First-principles data

Ru2CoPt4Ge2Si2 (space group P3m1); MACE-MPA-0 (machine-learned potential) (remark: doubtful: the cell and its end members may not have kept one structure); mixing energy relative to Ru2Co5Ge2Si2 and Ru2Pt5Ge2Si2 in the P3m1 structure 40.40 meV atom⁻¹